Calculated properties

rev-vdW-DF2 gives BS [Fm-3m] a ΔH_f of 0.61 eV atom⁻¹.

LDA gives TiVSi [P4/nmm] a ΔH_f of -0.72 eV atom⁻¹.

r²SCAN gives Hf3Pd3Cu2AuIn3 [Imm2, orthorhombic] a ΔH_f of -0.51 eV atom⁻¹.

r²SCAN predicts that Ti3V [Cmcm, orthorhombic] has a ΔH_f of 0.07 eV atom⁻¹.

r²SCAN predicts that TiZrGe [I4/mmm, tetragonal] has a ΔH_f of -0.52 eV atom⁻¹.

mBEEF predicts that Ba3MgO4 [Pmmm] has a ΔH_f of -2.55 eV atom⁻¹.

r²SCAN+SOC gives LaPt2ZnSi2 [P-3m1, trigonal] a ΔH_f of -0.87 eV atom⁻¹.

PET-MAD-S 1.6 (machine-learned potential) predicts that BaCaTe2 [R3m, rhombohedral] has a ΔH_f of -1.98 eV atom⁻¹.

r²SCAN predicts that TiTaV2Ge2 [P4mm] has a ΔH_f of -0.55 eV atom⁻¹.

MS-PBEl predicts that Mg2HfZrN4 [P2/m, monoclinic] has a ΔH_f of -1.38 eV atom⁻¹.

PET-MAD-S 1.6 (machine-learned potential) gives ZrAl7 [Fm-3m, cubic] a ΔH_f of -0.22 eV atom⁻¹.

HSE06 gives Ba4Te3O [Pm-3m, cubic] (remark: doubtful: it includes the strain energy of another functional's geometry) a ΔH_f of -1.86 eV atom⁻¹.

PBEsol+D3(BJ) gives GaAl3PSb3 [R3m] a ΔH_f of -0.05 eV atom⁻¹.

r²SCAN+D3(BJ) predicts that Na2SbO3F [I4mm, tetragonal] (remark: doubtful: it includes the strain energy of another functional's geometry) has a ΔH_f of -2.01 eV atom⁻¹.

HSE06 gives Sc2MnFeAu8 [I4/mmm, tetragonal] a ΔH_f of -0.51 eV atom⁻¹.

r²SCAN gives Ga3AlN2As2 [Fmm2, orthorhombic] a ΔH_f of -0.34 eV atom⁻¹.

vdW-DF3-opt1 predicts that ZnCd3S2Te2 [Cm] has a ΔH_f of -0.54 eV atom⁻¹.

SCAN+rVV10 gives Ba2PdGe [Amm2, orthorhombic] (remark: doubtful: it includes the strain energy of another functional's geometry) a ΔH_f of -0.67 eV atom⁻¹.

GGA-PBEsol predicts that BaMgZnSe3 [Cmcm, orthorhombic] has a ΔH_f of -1.33 eV atom⁻¹.

MACE-MPA-0 (machine-learned potential) gives In5GaAl2O12 [P1] a ΔH_f of -2.09 eV atom⁻¹.

PET-MAD-S 1.6 (machine-learned potential) gives ZrTi3Cu4 [P4mm, tetragonal] a ΔH_f of -0.12 eV atom⁻¹.

SCAN predicts that CsZnSb [R3m, rhombohedral] (remark: doubtful: it includes the strain energy of another functional's geometry) has a ΔH_f of -0.39 eV atom⁻¹.

MACE-MPA-0 (machine-learned potential) gives MgLaRhSi2 [I-4m2, tetragonal] a ΔH_f of -0.75 eV atom⁻¹.

GGA-PBEsol predicts that Y3LiNiCuAl3 [P-6] has a ΔH_f of -0.41 eV atom⁻¹.

TPSS predicts that Sr2MoWO6 [P-1, triclinic] (remark: doubtful: it includes the strain energy of another functional's geometry) has a ΔH_f of -2.41 eV atom⁻¹.

PET-OMAD-S (machine-learned potential) gives Mo3Ta2NbC6 [P-3m1] a ΔH_f of -0.29 eV atom⁻¹.

HSE06 gives BaLaCu2Zn2 [P-3m1, trigonal] a ΔH_f of -0.20 eV atom⁻¹.

r²SCAN predicts that Hf3ZrRh2 [P4/mmm, tetragonal] has a ΔH_f of -0.61 eV atom⁻¹.

HSE06 predicts that Rb2Li2SeTe [P4mm, tetragonal] has a ΔH_f of -1.23 eV atom⁻¹.

optB86b-vdW gives LuAu2In2 [I4/mmm, tetragonal] (remark: doubtful: it includes the strain energy of another functional's geometry) a ΔH_f of -0.39 eV atom⁻¹.

MACE-MPA-0 (machine-learned potential) gives LiInTe2 [P-3m1, trigonal] a ΔH_f of -0.54 eV atom⁻¹.

PET-OMat-S (machine-learned potential) gives InAlB2As4 [Pmm2, orthorhombic] a ΔH_f of 0.08 eV atom⁻¹.